Ti3Mo2 (R-3m); PBEsol; C33 269.5 GPa; C44 61.08 GPa; free-carrier plasma energy averaged over all directions 4.301 eV; intraband plasma energy for polarisation parallel to the basal plane 3.860 eV; c-axis unscreened plasma energy 5.068 eV; ρ × λ (directional average) 8.674 10⁻¹⁶ Ω m²
CdNi2Sr (R-3m); PBEsol; C33 82.97 GPa; C44 13.76 GPa; νH 0.320; isotropic aggregate VP 3.903 km/s; vt (polycrystal) 2.010 km/s; elastic Debye temperature θD 243.7 K
Na2Mg2PBi (P4mm); PBEsol; C33 58.15 GPa; C44 13.81 GPa; νH 0.261; isotropic aggregate VP 3.851 km/s; vt (polycrystal) 2.191 km/s; elastic Debye temperature θD 248.9 K
AlGa2InSb4 (I-4); PBEsol; C33 74.57 GPa; C44 35.12 GPa; νH 0.267; theoretical Vickers hardness (Hv, empirical model) 4.156 GPa; isotropic aggregate VP 4.046 km/s; vt (polycrystal) 2.281 km/s
Zn2NiSc3 (P4/mmm); PBEsol; C33 121.5 GPa; C44 59.01 GPa; free-carrier plasma energy averaged over all directions 4.453 eV; intraband plasma energy for polarisation parallel to the basal plane 4.617 eV; c-axis unscreened plasma energy 4.106 eV; ρ × λ (directional average) 10.60 10⁻¹⁶ Ω m²
CuBaPF (P4/nmm); PBEsol; C33 97.09 GPa; C44 44.84 GPa; νH 0.281; isotropic aggregate VP 4.613 km/s; vt (polycrystal) 2.546 km/s; elastic Debye temperature θD 318.4 K
Ag4Cu4Ge (I4/mmm); PBEsol; C33 150.2 GPa; C44 48.34 GPa; maximum zone-centre vibrational frequency of the computational cell 198.8 cm-1; excess enthalpy over a mechanical mixture of I4/mmm Cu8Ge and I4/mmm Ag8Ge 101.7 meV per atom; νH 0.394; isotropic aggregate VP 4.153 km/s
PbKSb (P63mc); PBEsol; C33 24.52 GPa; C44 12.21 GPa; νH 0.267; isotropic aggregate VP 2.525 km/s; vt (polycrystal) 1.423 km/s; elastic Debye temperature θD 141.1 K
CrSn2 (I4/mmm); HSE06; C33 156.7 GPa; C44 85.49 GPa; νH 0.245; isotropic aggregate VP 4.900 km/s; vt (polycrystal) 2.848 km/s; elastic Debye temperature θD 357.4 K
Ag2RuSc2 (I4/mmm); PBEsol; C33 153.6 GPa; C44 55.40 GPa; νH 0.315; isotropic aggregate VP 4.927 km/s; vt (polycrystal) 2.561 km/s; elastic Debye temperature θD 330.6 K
VNb5N6 (P-62m); PBEsol; C33 673.3 GPa; C44 208.2 GPa; νH 0.243; isotropic aggregate VP 8.700 km/s; vt (polycrystal) 5.070 km/s; elastic Debye temperature θD 774.3 K
Zn2AuY3 (P-3m1); PBEsol; C33 126.2 GPa; C44 29.71 GPa; νH 0.313; isotropic aggregate VP 4.010 km/s; vt (polycrystal) 2.093 km/s; elastic Debye temperature θD 248.7 K
Zn2Ag2Sr3P4 (P-3m1); PBEsol; C33 98.13 GPa; C44 35.81 GPa; νH 0.251; isotropic aggregate VP 4.811 km/s; vt (polycrystal) 2.774 km/s; elastic Debye temperature θD 329.5 K
CuZrSn (P63mc); PBEsol; C33 164.2 GPa; C44 80.56 GPa; free-carrier plasma energy averaged over all directions 2.747 eV; intraband plasma energy for polarisation parallel to the basal plane 1.774 eV; c-axis unscreened plasma energy 4.044 eV; ρ × λ (directional average) 24.05 10⁻¹⁶ Ω m²
Pt6TiAl (P4/mmm); PBEsol; C33 378.1 GPa; C44 129.5 GPa; νH 0.310; isotropic aggregate VP 4.826 km/s; vt (polycrystal) 2.531 km/s; elastic Debye temperature θD 344.3 K
Zn2PdY3 (P-3m1); PBEsol; C33 135.9 GPa; C44 33.24 GPa; free-carrier plasma energy averaged over all directions 3.651 eV; intraband plasma energy for polarisation parallel to the basal plane 3.782 eV; c-axis unscreened plasma energy 3.374 eV; ρ × λ (directional average) 17.66 10⁻¹⁶ Ω m²
CaIr2SiPb (I4mm); PBEsol; C33 128.5 GPa; C44 48.86 GPa; νH 0.275; isotropic aggregate VP 3.963 km/s; vt (polycrystal) 2.209 km/s; elastic Debye temperature θD 272.1 K
Al3Sc2Ge (R-3m); HISS; C33 193.8 GPa; C44 84.61 GPa; νH 0.190; isotropic aggregate VP 7.253 km/s; vt (polycrystal) 4.489 km/s; elastic Debye temperature θD 567.4 K
WSi5C6 (P3m1); HISS; C33 585.1 GPa; C44 141.3 GPa; νH 0.206; isotropic aggregate VP 9.758 km/s; vt (polycrystal) 5.935 km/s; elastic Debye temperature θD 890.0 K
Bi2SnZn (I-42d); LDA; C33 62.52 GPa; C44 25.50 GPa; νH 0.305; isotropic aggregate VP 3.031 km/s; vt (polycrystal) 1.605 km/s; elastic Debye temperature θD 166.9 K
ordered PbS0.4Se0.6 (R-3m); HSE06; C33 79.73 GPa; C44 44.97 GPa; νH 0.257; isotropic aggregate VP 3.466 km/s; vt (polycrystal) 1.982 km/s; elastic Debye temperature θD 215.3 K
CaZnO2 (P3121); PBEsol; C33 146.2 GPa; C44 27.44 GPa; νH 0.426; isotropic aggregate VP 5.640 km/s; vt (polycrystal) 2.020 km/s; elastic Debye temperature θD 286.2 K
Ga4Co3V (P4/mmm); PBEsol; C33 226.0 GPa; C44 127.2 GPa; νH 0.309; isotropic aggregate VP 5.832 km/s; vt (polycrystal) 3.063 km/s; elastic Debye temperature θD 445.5 K
AuHfTi (P4/nmm); PBEsol; C33 157.1 GPa; C44 84.26 GPa; free-carrier plasma energy averaged over all directions 4.030 eV; intraband plasma energy for polarisation parallel to the basal plane 4.531 eV; c-axis unscreened plasma energy 2.770 eV; ρ × λ (directional average) 10.57 10⁻¹⁶ Ω m²
K4InBr5 (I4/m); PBEsol; C33 38.92 GPa; C44 4.33 GPa; νH 0.299; isotropic aggregate VP 2.899 km/s; vt (polycrystal) 1.553 km/s; elastic Debye temperature θD 157.9 K
Mo5Ti2Ta (I4/mmm); HSE06; C33 327.1 GPa; C44 32.73 GPa; νH 0.383; isotropic aggregate VP 5.451 km/s; vt (polycrystal) 2.372 km/s; elastic Debye temperature θD 318.4 K
V3HfP2 (I4mm); HSE06; C33 384.6 GPa; C44 108.6 GPa; νH 0.321
trimagnesium dinitride (P63/mmc); r²SCAN; C33 226.7 GPa; C44 92.13 GPa; νH 0.223; isotropic aggregate VP 9.191 km/s; vt (polycrystal) 5.485 km/s; elastic Debye temperature θD 779.5 K
AlGa2InAs4 (I-4); r²SCAN; C33 106.7 GPa; C44 53.27 GPa; νH 0.251; theoretical Vickers hardness (Hv, empirical model) 6.273 GPa; isotropic aggregate VP 4.999 km/s; vt (polycrystal) 2.881 km/s
Ag2SrS2 (I4/mmm); PBEsol; C33 115.3 GPa; C44 6.95 GPa; νH 0.377
Zr2HfSiO8 (P-42m); PBEsol; C33 394.9 GPa; C44 86.10 GPa; νH 0.323; isotropic aggregate VP 7.345 km/s; vt (polycrystal) 3.759 km/s; elastic Debye temperature θD 573.9 K
Pd5LaP (P4/mmm); HSE06; C33 203.8 GPa; C44 12.39 GPa; νH 0.404; isotropic aggregate VP 4.196 km/s; vt (polycrystal) 1.682 km/s; elastic Debye temperature θD 220.3 K